Simulation summary

P-4m2 InGaSb2 (001) [zincblende (100)] deposited on Fm-3m MgSe (100) / r2SCAN+rVV10 / work of separation W_sep 0.332 J/m2 / shortest interatomic distance across the interface 2.74 angstrom / interface dipole Δ 0.686 eV